DFT results

1. CoIrAl (F-43m), spins 120° spiral: DFT (PBEsol) calculated electronic band gap 0.00 eV